Within ωB97X-D3(BJ), the product complex in the WOF3 + SiH3F abstraction channel of the gas-phase WOF4 + SiH3 reaction (spin doublet) is found to have a W-F distance (bond that the reaction breaks) of 2.22 Å, a W-F Mayer bond order (bond that the reaction breaks) of 0.24, a Si-F distance (bond that the reaction forms) of 1.67 Å and a Si-F Mayer bond order (bond that the reaction forms) of 0.81.